Simulation summary

When In4Sn3O12 (No. 1) is calculated with DFT (r2SCAN), the n for E ∥ (θ = 29° from z, φ = 165° from x) is 2.098, the n for E ∥ (θ = 63° from z, φ = −41° from x) is 2.103 and the n for E ∥ (θ = 79° from z, φ = 55° from x) is 2.105.